Computed values

compound, symmetry, case, theory, remark, result
CaAl2Si2-type BaCd2As2, -, -, DFT (r2SCAN), -, mean atomic volume 27.7 Å³/atom
Na2Te, Fm-3m, -, DFT (PBE), -, minimum optical phonon frequency ω_min at the Γ point (imaginary modes negative) 130.2 cm-1; mean electronic dielectric constant ε∞ 4.329
HfSSe, No. 12, strained +1.2% in shear between [010] and [100], rev-vdW-DF2, -, minimum optical phonon frequency ω_min at the Γ point (imaginary modes negative) 55.88 cm-1
MgCd2ZnTe4, No. 8, "ε_[001] = -0.5%, uniaxial", DFT (PBE), -, directional harmonic mean hole mass ⟨1/mh*⟩⁻¹ 0.214 m₀; strain energy per atom 0.136 meV/atom; σ_uniaxial (tensile > 0) -0.204 GPa
Cd5SnS5Se, No. 156, under an applied pressure of 0.5 GPa, DFT (PBE), -, calculated Eg 0.77 eV
magnesium tin nitride, No. 156, under an applied pressure of 12 GPa, DFT (PBEsol), -, mean atomic volume 12.9 Å³/atom
CoPd, No. 187, -, DFT (PBEsol), -, "intraband plasma frequency ωp (E ∥ c) 5.936 eV; product of resistivity and electron mean free path, averaged over directions 6.929 10⁻¹⁶ Ω m²; ρ0λ within the basal plane 6.556 10⁻¹⁶ Ω m²; ρ × λ parallel to the c axis 7.820 10⁻¹⁶ Ω m²"
spinel V3O4, -, -, optB86b-vdW, not the ground state, density of states within about 0.4 eV of the Fermi energy 0.804 states/eV per atom; DOS spin polarization near EF 25.33 %; highest spin moment of any atom 1.688 μ_B